{"compound": "ordered Hf₀.₅Zr₀.₅O₂", "space_group": "Pc", "system": "W interstitial, ordered alloy, lowest-energy configuration along the migration path", "method": "PBEsol", "remark": "a rival form or path lies close; not checked against measurements", "relaxation volume in charge state +2 with the Fermi level at the valence band maximum [Å3]": 16.1, "relaxation volume ΔV_rel of the +2 charge state, Fermi energy at the conduction band edge [Å3]": 20.6}
{"compound": "TiN(111)/Hf₀.₅Zr₀.₅O₂ (orthorhombic)/TiN(111) + 5.6 O/nm²", "system": "O vacancy (3.8 Å into the orthorhombic Hf0.5Zr0.5O2 from the electrode's outer plane that the polarization points away from; nearest its centre are Zr at 1.9 Å, Hf at 2.0 Å and Zr at 2.1 Å) in a stack", "method": "PBEsol on r2SCAN geometries", "remark": "atoms' shifts narrowly missed their lab check; one small model of the interface; the oxide has a head-to-head domain wall", "initial-state contribution to the defect-induced Zr 3d binding-energy shift of an atom 1.9 Å from the defect's center [eV]": -0.32, "initial-state contribution to the defect-induced Hf 4f binding-energy shift of an atom 2.0 Å from the defect's center [eV]": -0.02, "initial-state contribution to the defect-induced Zr 3d binding-energy shift of an atom 2.1 Å from the defect's center [eV]": -0.37, "initial-state contribution to the defect-induced O 1s binding-energy shift of an atom 2.4 Å from the defect's center [eV]": 0.18, "initial-state contribution to the defect-induced O 1s binding-energy shift of an atom 2.5 Å from the defect's center [eV]": 0.31, "defect-induced O 1s BE shift without final-state effects (mean of 2 atoms 2.6 Å from the defect center) [eV]": 0.12}
{"compound": "RuO4 adsorbed on bare α-MoO3(010)", "system": "coverage 0.77 per nm², intact", "method": "r2SCAN+rVV10", "deformation energy of the substrate [eV]": 0.02, "adsorbate deformation energy [eV]": 0.00, "interaction energy of the strained adsorbate and surface in the distortion/interaction analysis [eV]": -0.42, "nonlocal correlation contribution to the adsorption energy (dispersion) [eV]": -0.25, "change in vibrational zero-point energy (ZPE) due to adsorption [eV]": 0.02, "highest-frequency harmonic mode of the adsorbate [cm⁻¹]": 988}
{"compound": "isolated system of one neutral chromium atom and one neutral rhenium atom", "system": "lowest-energy state found, with respect to the isolated atoms", "method": "scalar-relativistic ωB97M-V", "remark": "not checked against measurements; lacks spin-orbit coupling, which matters here", "interaction energy at a separation of 1 Å [eV]": 124.9, "interaction energy at a separation of 1.1 Å [eV]": 72.52, "interaction energy at a separation of 1.2 Å [eV]": 41.52, "interaction energy at a separation of 1.3 Å [eV]": 23.09, "interaction energy at a separation of 1.4 Å [eV]": 12.52, "interaction energy at a separation of 1.5 Å [eV]": 6.629}
{"compound": "CH₂C* → CH₂* + C* on the Si-terminated (011) surface of MnP-type RhSi (b < a < c)", "method": "optB88-vdW//rev-vdW-DF2", "remark": "the same calculation in rev-vdW-DF2 missed its lab check", "forward activation barrier from the adsorbed reactant [eV]": 2.05}
{"compound": "Hf₀.₅Zr₀.₅O₂:La (Pca2₁, 6.25% cation-site substitution, 1.56% of O sites vacant for charge balance)", "system": "Hf₁₅Zr₁₅La₂O₆₃ SQS (one configuration), (001) film, in-plane strain -2% biaxial, single domain, long axis labelled 1, polarization axis labelled 3 with its sense taken from the fluorite parent", "method": "PBEsol", "remark": "not checked against measurements", "piezoelectric coefficient e31 [C/m²]": -0.88, "piezoelectric coefficient e32 [C/m²]": -1.82, "piezoelectric coefficient e15 [C/m²]": -0.04, "piezoelectric coefficient e24 [C/m²]": 0.82}
{"compound": "scission of surface-bound CH₃CCH₂ into surface-bound CH₃ and CH₂C on the N/Ti termination of TiN(100)", "method": "r2SCAN+rVV10//rev-vdW-DF2", "remark": "not checked against measurements", "reaction energy with each species adsorbed separately [eV]": 0.72}
{"compound": "amorphous SiO₂ with an OH coverage of 4.1 nm⁻²", "system": "etch step (*O)SiF3 + HF(g) → *OH + SiF4(g) (HF breaking the last Si-O back bond; once the site has reacted with 2 HF), site with one Si atom initially bonded to three F (1.57, 1.57, 1.57 Å) and one O (1.59 Å), 1.45 nm² surface cell", "method": "transition-state theory on rev-vdW-DF2//r2SCAN+rVV10", "remark": "r2SCAN+rVV10 missed its lab check on barriers; one patch of a glass that a learned potential made; one site of one small amorphous model; the surface is metastable, as it has a lower form", "log10 of the reaction rate per free site (s⁻¹) from the gas at 1 Torr and 250 °C": -4.1, "log10 of the reaction rate per free site (s⁻¹) from the gas at 1 Torr and 600 °C": -1.6, "log10 of the rate constant (s⁻¹) from the adsorbed state at 25 °C": -10.4, "log10 of the rate constant (s⁻¹) from the adsorbed state at 250 °C": -0.7, "log10 of the rate constant (s⁻¹) from the adsorbed state at 600 °C": 4.5}